First-principles data

[LAK on r2SCAN geometries] InGaZnO4 in the amorphous state, Ga atom (bonded to 5 O at 1.85 to 2.19 Å), defect-free, melt-quenched sample 1 (remark: such values missed their lab check; a learned potential made the glass): ⁷¹Ga quadrupolar coupling constant C_Q = -9.0 MHz